{"compound": "Ru(cymene)(chd)/H2 thermal ALD process for Ru on Ru(10-15)", "system": "doses: 10 Pa for 2 s then 100 Pa for 10 s, with 5 s purges, chd: 1,3-cyclohexadiene, cymene: p-cymene", "method": "a mean-field microkinetic model on r²SCAN+rVV10//rev-vdW-DF2 (worse than guessing on published processes)", "remark": "this model missed its lab check; every site acts as a step edge in the model; the precursor already loosens a ligand as it lands; the model has no sink for the precursor's carbon, so any that stays limits growth; no growth of Ru; that may be false, as this functional puts deposition too far uphill", "net Ru GPC at 100 °C [atoms/nm²]": 0.017}